Computed values

compound; symmetry; theory; remark; E_f [eV/atom]
BiAs3S6; P21/m; rVV10; -; -0.29
MgCu2SiTe4; I-42m; DFT (PBEsol); -; -0.23
LaAuOSe; P4/nmm; MS1; -; -1.95
SrAgSCl; P4/nmm; PET-OMAD-S (machine-learned potential); -; -1.42
Sn2OFBr; Cmme; mBEEF; -; -1.49
Ca3ZnO4; Cmmm; DFT (LDA); -; -2.83
Pd3HgO6; Cmmm; DFT (r2SCAN); -; -0.55
MnFe2Ga; Fm-3m; DFT (PBEsol); not the ground state; -0.12
SrInGe; C2/m; hybrid DFT (HSE06); doubtful: it includes the strain energy of another functional's geometry; -0.50
K4AuICl2; P2/m; r2SCAN+SOC; -; -1.60
In2Au3P5; R3m; MACE-MPA-0 (machine-learned potential); -; 0.11
SrCaPd2Zn; Imm2; hybrid DFT (HSE06); -; -0.71
VPd5Zn; P4/mmm; DFT (r2SCAN); -; -0.27
MgZn2AsClI2; Pm; DFT (PBEsol); -; -0.78
BiSb3S6; Cm; rVV10; -; -0.39
Nb3Se; Pm-3n; hybrid DFT (HSE06); -; -0.28
ordered HgAs0.25P1.75; P1; hybrid DFT (HSE06); -; -0.03
BeZnSn2Sb3P; P1; DFT (PBEsol); -; -0.02
Zr2RuSi2; P4/mbm; DFT (r2SCAN); -; -0.97
Cs3K3Br2ClI3; Cm; DFT (PBEsol); -; -1.78
LiInGe2O6; R3; SevenNet-0 (machine-learned potential); -; -1.65
KSbS2; P-3m1; BEEF-vdW; -; -0.74
LaYRuPd; F-43m; OFR2; -; -0.48
Pb2MgSnS4; Pmm2; PET-MAD-S 1.6 (machine-learned potential); -; -0.82